Simulation summary

With GGA-PBEsol, we obtain for a substitutional Si impurity at the Al site in AlAu4MgZn2 [R-3m] (sublattice concentration 1/4) a DOS near EF (about ±0.4 eV) of 0.263 states/eV per atom.
With HSE, we obtain for Ca2MnRh3 [R-3m] a DOS near EF (about ±0.4 eV) of 0.354 states/eV per atom and a largest single-site spin moment (m_max) of 4.108 Bohr magnetons.
With DFT-LDA, we obtain for a neutral Te vacancy (site 1 of 5) in TiMo3Se3Te5 [P1] (24-atom cell) a DOS near EF (about ±0.4 eV) of 0.555 states/eV per atom.
Calculations on MgFeRh4Al2 [P4/mmm] with GGA-PBEsol yield a DOS near EF (about ±0.4 eV) of 0.329 states/eV per atom, a spin polarisation near the Fermi level of -5.40 % and a largest single-site spin moment (m_max) of 3.194 Bohr magnetons.
With r²SCAN+SOC, we obtain for a neutral N vacancy (site 3 of 8) in Ta2W5MoN8 [P1] (32-atom cell) a DOS near EF (about ±0.4 eV) of 0.368 states/eV per atom.
Calculations on I substituting for Te (4-fold site) in Sc3Te4 [Pbam] (1 in 16) with OFR2 yield a DOS near EF (about ±0.4 eV) of 0.477 states/eV per atom.
With r²SCAN+SOC, we obtain for Ga substituting for Zn (site 1 of 3) in Hf6CuZn5 [C2/m] (1 in 10) a DOS near EF (about ±0.4 eV) of 0.534 states/eV per atom.
With HSE, we obtain for Pt substituting for Ru (next to 5 Ni, 3 Ru and 6 Si) in RuNiSi [P3m1] (16.7% Pt) a DOS near EF (about ±0.4 eV) of 0.367 states/eV per atom.
Calculations on neutral C at an interstitial site in LaMgSn [P63/mmc] (supercell size: 36 atoms) with r²SCAN yield a DOS near EF (about ±0.4 eV) of 0.468 states/eV per atom.
With r²SCAN, we obtain for S substituting for N (next to 4 Cr, 1 Mo and 1 Ta) in TaMo2CrN2 [P4mm] (1 in 8) a DOS near EF (about ±0.4 eV) of 0.382 states/eV per atom, a spin polarisation near the Fermi level of 16.21 %, a total spin magnetic moment of the cell of 9.272 Bohr magnetons and a largest single-site spin moment (m_max) of 2.557 Bohr magnetons.
With GGA-PBEsol, we obtain for a neutral Al vacancy (4-fold site) in Al3CuPt4Sr2 [P-4m2] (supercell size: 30 atoms) a DOS near EF (about ±0.4 eV) of 0.415 states/eV per atom.
Calculations on CoMoRuSi3 [R3m] with mBEEF yield a DOS near EF (about ±0.4 eV) of 0.340 states/eV per atom.
With HSE12s, we obtain for a neutral Ge vacancy in BaRuIrGe2 [I-4m2] (25-atom cell) a DOS near EF (about ±0.4 eV) of 0.340 states/eV per atom.
Calculations on the neutral Hf self-interstitial in Br6HfTi [P-31m] (supercell size: 24 atoms) with rVV10 yield a DOS near EF (about ±0.4 eV) of 0.535 states/eV per atom, a spin polarisation near the Fermi level of 48.73 %, a total spin magnetic moment of the cell of 4.982 Bohr magnetons and a largest single-site spin moment (m_max) of 0.957 Bohr magnetons.
With MS1, we obtain for CsCl-type InRh a DOS near EF (about ±0.4 eV) of 0.507 states/eV per atom.
Calculations on a substitutional Bi impurity at the Sn site in Mg2ScSn [P4/mmm] (sublattice concentration 1/8) with GGA-PBEsol yield a DOS near EF (about ±0.4 eV) of 0.430 states/eV per atom.
Calculations on a substitutional Zr impurity at the Yb site (site 1 of 3) in Au3Yb7 [P63mc] (sublattice concentration 1/28) with r²SCAN (remark: doubtful) yield a DOS near EF (about ±0.4 eV) of 5.912 states/eV per atom.
Calculations on Ag2Au7Cu [Pm] with r²SCAN yield a DOS near EF (about ±0.4 eV) of 0.258 states/eV per atom.
With HSE, we obtain for a neutral Pd vacancy in PdY3Zn2 [P4/mmm] (supercell size: 24 atoms) a DOS near EF (about ±0.4 eV) of 0.606 states/eV per atom.
Calculations on Ga3MgPt4Sr2 [P-4m2] with HSE yield a DOS near EF (about ±0.4 eV) of 0.366 states/eV per atom.
With HSE12s, we obtain for Bi3SbTi4 [R3] a DOS near EF (about ±0.4 eV) of 0.473 states/eV per atom and a ΔE_mix vs. P213 TiBi and P213 TiSb of 5.007 meV/atom.
With HSE, we obtain for Si substituting for Al (site 3 of 3) in La2Au3Al4Ge [C222] (1 in 12) a DOS near EF (about ±0.4 eV) of 0.305 states/eV per atom.
Calculations on Ni substituting for Cu in Ti3Cu2O [P4132] (1 in 8) with DFT-LDA yield a DOS near EF (about ±0.4 eV) of 0.952 states/eV per atom.
With mBEEF, we obtain for W2HfTiSi2Ge6 [C2] a DOS near EF (about ±0.4 eV) of 0.347 states/eV per atom.
Calculations on neutral N at an interstitial site in Rh3V [P63/mmc] (supercell size: 24 atoms) with rev-vdW-DF2 yield a DOS near EF (about ±0.4 eV) of 0.761 states/eV per atom.
With r²SCAN, we obtain for GeLaRu2Si [I4mm] a DOS near EF (about ±0.4 eV) of 0.443 states/eV per atom.
With r²SCAN+SOC, we obtain for Pt3Si4Zr2 [P21/c] a DOS near EF (about ±0.4 eV) of 0.333 states/eV per atom.
With vdW-DF2, we obtain for Mo3S5Se5Ta2 [P1] a DOS near EF (about ±0.4 eV) of 0.419 states/eV per atom.
With GGA-PBEsol, we obtain for a substitutional Al impurity at the Si site in GeSiTi2Zr2 [P4mm] (sublattice concentration 1/4) a DOS near EF (about ±0.4 eV) of 0.882 states/eV per atom.
Calculations on a neutral Pt vacancy in BCaPt3 [P-6m2] (supercell size: 30 atoms) with DFT-LDA yield a DOS near EF (about ±0.4 eV) of 0.241 states/eV per atom.
Calculations on a substitutional Bi impurity at the Na site (next to 8 Na) in Li3Na5 [Im-3m] (sublattice concentration 1/20) with AM05 yield a DOS near EF (about ±0.4 eV) of 0.462 states/eV per atom.
Calculations on Nb2NiPt [C2/m] with SG4 yield a DOS near EF (about ±0.4 eV) of 0.938 states/eV per atom.